HSE06 hybrid DFT predicts that ZrTiGe2Te2 in P4mm has a computed energy band gap of 0.00 eV.

HSE06 hybrid DFT gives RbPrCr2O8 in P-3m1 (remark: 4f levels left out) a computed energy band gap of 4.10 eV.

r2SCAN meta-GGA gives Y3Mn2Ru4 in P-1 a computed energy band gap of 0.00 eV.

r2SCAN meta-GGA gives TaNi4Cu in F-43m a computed energy band gap of 0.00 eV.

HSE06 hybrid DFT gives cesium superoxide in C2/m a computed energy band gap of 2.07 eV.

HSE06 hybrid DFT predicts that CsPrCdSe3 in Cmcm (remark: 4f levels left out) has a computed energy band gap of 2.95 eV.

r2SCAN meta-GGA predicts that YMnAl2 in Cmcm has a computed energy band gap of 0.00 eV.

HSE06 hybrid DFT predicts that ytterbium(II) borohydride in Fddd has a computed energy band gap of 2.75 eV.

GW (G₀W₀@r²SCAN) gives RbCO2N5 in Cc a computed energy band gap of 6.45 eV.

HSE06 hybrid DFT gives La4SiAs2S in P2/m a computed energy band gap of 0.00 eV.

HSE06 hybrid DFT predicts that Cs3Al2F9 in P63/mmc has a computed energy band gap of 9.22 eV.

r2SCAN meta-GGA gives sodium trichloride in Pm-3n a computed energy band gap of 0.00 eV.

HSE06 hybrid DFT predicts that CsRa2Nb3O10 in P4/mmm has a computed energy band gap of 2.87 eV.

r2SCAN meta-GGA predicts that Ba3Au4Al4 in I-43m has a computed energy band gap of 0.00 eV.

r2SCAN meta-GGA predicts that SrCa2Mg in P4mm has a computed energy band gap of 0.00 eV.

GW (G₀W₀@r²SCAN) gives langasite-type STGS a computed energy band gap of 6.70 eV.